Computed values

Within DFT-r2SCAN, CuSO4·H2O [P-1] is found to have a maximum on-site magnetic moment of 0.72 μB, a magnetization of 0.00 T and an energy by which FM order is favored over the best competing order of -2 meV per magnetic atom.